Simulation summary

compound & case & method & remark & result \\
\hline
m-HfO$_2$ (111) slab in vacuum (P21/c, 5 cation layers) & with 5 adsorbed H$_2$O per face in a 49 Å² surface unit cell & r2SCAN+rVV10 & not checked against measurements; some molecules are loosely bound and turn easily; sensitive to the arrangement of H; the k-mesh can miss a band edge & energy from the valence band maximum to the vacuum level (average of both surfaces) 5.38 eV; mean of the top- and bottom-surface EAs 0.67 eV; computed E$_{gap}$ (counting any surface states) 4.7 eV \\
freestanding ZrO$_2$ membrane with (101) faces and 8 cation layers, derived from the centrosymmetric Pbcn polymorph & indices based on a 5.0 × 5.6 × 5.2 Å unit cell, bare surfaces & HSE06 on r2SCAN+rVV10 geometries & not checked against measurements; the Pbcn crystal isn't quite a minimum; the film left that phase as it relaxed, and what it became depends on the search; the k-mesh can miss a band edge & energy from the valence band maximum to the vacuum level (average of both surfaces) 7.33 eV; mean of the top- and bottom-surface EAs 1.90 eV; computed E$_{gap}$ (counting any surface states) 5.4 eV \\
a free-standing (001) film of 6 cation layers cut from monoclinic (P21/c) Hf0.5Zr0.5O2 & Hf and Zr in alternate planes, at -1.5% biaxial strain, bare & HSE06 on r2SCAN+rVV10 geometries & not checked against measurements; the k-mesh can miss a band edge & ionisation potential referenced to the higher of the two faces' vacuum levels 8.20 eV; lower of the two faces' vacuum levels minus the valence band edge energy 8.08 eV; electron affinity χ on the side with the higher vacuum level 3.18 eV; EA (lower-vacuum-level face) 3.06 eV; computed E$_{gap}$ (counting any surface states) 5.0 eV \\
substrate-free cubic CeO$_2$ film (Fm-3m fluorite phase, (111) orientation, 5 cation layers) & with 1 adsorbed H$_2$O per face in a 51 Å² surface unit cell & one-shot HSE06 on r2SCAN+rVV10 orbitals and geometries & this method missed its lab check; sensitive to the arrangement of H; the k-mesh can miss a band edge & ionization energy from the bulk VBM averaged over both surfaces 7.28 eV \\
a free-standing (101) film of 4 cation layers cut from anatase (I41/amd) TiO2 & 2×1 cell, with 4 HF taken up on each face per 39 Å² cell & one-shot HSE06 on r2SCAN+rVV10 orbitals and geometries & this method missed its lab check; some molecules are loosely bound and turn easily; sensitive to the arrangement of H; the k-mesh can miss a band edge & IE from the bulk valence band edge (higher-E$_{vac}$ face) 9.50 eV; bulk-referenced IP of the surface with the lower vacuum energy 9.04 eV \\